compound; symmetry; system; theory; remark; result
3C-SiC:Sb (F-43m, [Sb] = 3.0×10²¹ cm⁻³, 6.25% of C sites); -; periodic dopants in the neutral charge state, lattice vectors of the r2SCAN-relaxed undoped host, spin-orbit effects omitted; TASK on r2SCAN geometries; not checked against measurements; "shift on doping of the lowest level into which the conduction band edge splits -1.246 eV; spectral weight of the lowest level into which the conduction band edge splits 30 %; shift on doping of the second-lowest level into which the conduction band edge splits 0.140 eV; spectral weight of the second-lowest level into which the conduction band edge splits 66 %"
gas-phase dissociative electron attachment e⁻ + tmeda → (CH3)2NCHCH2N(CH3)2⁻ + H; -; parent molecule: tetramethylethylenediamine; CCSD(T)//ωB97X-D3(BJ); not checked against measurements; thermochemical threshold energy at 0 K 3.80 eV
a-In–Ga–Zn–O with cation ratio In:Ga:Zn = 4:2:3; -; "O atom (bonded to 1 In, 1 Ga and 1 Zn; 3.92 Å from the defect) at an O vacancy (charge 0; the missing O was bonded to 2 In, 1 Ga and 1 Zn; nearest metals In at 1.7 Å, Zn at 1.9 Å, In at 2.5 Å, Ga at 2.6 Å and Zn at 3.5 Å)"; r2SCAN meta-GGA; "such values missed their lab check; a learned potential made the glass; it may ionize in a larger cell"; "quadrupole coupling C_Q of ¹⁷O 4.56 MHz; field-gradient asymmetry η 0.49"
amorphous SiC:H with a hydrogen content of 42 at.% (simulation cell Si40C44H60); -; reaction Si-CH3 + H2 → Si-H + CH4 of one molecule with one Si-CH3 bond, at one 1.88 Å bond picked as typical, with the attacked Si bonded to 4 C, and the leaving C to 3 H and 1 Si at angles of 106°, 108° and 120° to the bond, with the molecule beside it, before it reacts; r2SCAN+rVV10; the glass is a bond-switching model; "Bader charge of the attacked Si 2.78 e; Bader charge of the leaving C -0.73 e; Bader charge of the molecule's attacking H 0.00 e; Bader charge of the transferred H -0.02 e"
amorphous SiO2 with 4.1 OH per nm²; -; "reaction O-[C5H13O2Si]* + Mo(NtBu)2(NMe2)2 → O-Mo(NtBu)2(NMe2)* + [C5H13O2Si]NMe2 (Mo(NtBu)2(NMe2)2 = bis(tert-butylimido)bis(dimethylamido)molybdenum) at a full inhibitor layer of trimethoxy(propyl)silane (bound by Si(nPr)(OMe)3 + H* → SiC5H13O2* + CH4O; 2.8 per nm²), 1.45 nm² cell, gas at 10 Pa"; transition-state theory on rev-vdW-DF2//r2SCAN+rVV10; "not checked against measurements; from a constrained structure, not a true saddle; one patch of a glass that a learned potential made; the final products' energy is unknown; the slab has a lower form; with estimated vibrations"; "log10 of the net rate per site in s⁻¹, ignoring competing reactions (150 °C) -60.9; log10 of the net rate per site in s⁻¹, ignoring competing reactions (250 °C) -50.8; log10 of the net rate per site in s⁻¹, ignoring competing reactions (350 °C) -43.9"
interstitial O in a stack of orthorhombic Hf0.5Zr0.5O2 between TiN(111) electrodes; -; interface #2, 1.2 Å from the electrode's outermost atomic layer, 6.3×10¹³/cm²; r2SCAN meta-GGA; "one site in one model; the oxide holds a little charge at the Fermi level; only its sign was checked against measurements"; shift of the electron barrier (positive if the effective work function rises) -0.02 eV
Ti(NMe2)4 adsorbed on bare cubic TaN(100), distorted; -; coverage 0.65 per nm², intact; rev-vdW-DF2; "the same calculation in r2SCAN+rVV10 missed its lab check; partly dissociated, with a bond stretched by over 18%; the thin slab distorts; the surface is metastable, as it has a lower form"; adsorption energy (negative if bound) -3.33 eV
otherwise adsorbate-free GaN(10-10) surface; -; "reaction NH2* → NH* + H* (decomposition of an adsorbed fragment; the group's H moves to a surface N atom that is three or more bonds from its site, and its N atom bonds to a surface Ga atom that is two bonds from its site) at two bonded surface atoms (Ga-NH2 and N-H), 1.32 nm² surface cell"; transition-state theory on r2SCAN+rVV10; this method missed its lab check on barriers; "log10 of the rate constant of crossing the barrier in s⁻¹ (from an intermediate, 700 °C) 5.6; log10 of the rate constant of crossing the barrier in s⁻¹ (from an intermediate, 900 °C) 6.9; log10 of the rate constant of crossing the barrier in s⁻¹ (from an intermediate, 1100 °C) 7.7"
monoclinic (P21/c) Hf0.5Zr0.5O2 with La on 6.25% of the cation sites, Al on 6.25% of the cation sites and compensating vacancies on 3.12% of the O sites; -; stress-free, one quasi-random Hf14Zr14La2Al2O62 cell; HSE06 hybrid DFT; -; "mean static permittivity (at fixed strain) 19.7; lowest principal static permittivity (at fixed strain) 17.4; middle principal static permittivity (at fixed strain) 19.2; highest principal static permittivity (at fixed strain) 22.4"
cubic Si; Fd-3m; N_i at the 90° Shockley partial, Burgers vector 1/6⟨112⟩, line along ⟨110⟩, glide plane (111), core structure: glide set, with the single-period reconstruction, one defect per 15.4 Å of line; r2SCAN meta-GGA; -; "distance from N to its nearest atom (in the bulk, charge 0) 1.72 Å; Löwdin charge of N (in the bulk, charge 0) -0.94 e; Hirshfeld moment of N (in the bulk, charge 0) 0.04 μB; relaxation volume (in the bulk, charge 0) 4.6 Å³"
regular near-interface Si–Si bond in SiO2/Si0.75Ge0.25(001) (Si0.75Ge0.25 pseudomorphic to Si); -; 1.6 Å into the Si0.75Ge0.25 from interface 1, total charge +1, reaction: Si-H-Si → Si-Si + H on a nearby anion; HISS; "one path at one site in one model; not checked against measurements"; forward barrier 1.73 eV
gas-phase dissociative ionization e⁻ + GaHEt2 → GaHEt + C2H5⁺ + 2 e⁻; -; -; CCSD(T)//ωB97X-D3(BJ); not checked against measurements; thermochemical threshold energy at 0 K 11.14 eV